Calculated properties

When Hg2PI (space group R3m) is calculated with DFT-LDA, the calculated band gap E<sub>g</sub> is 0.0 eV.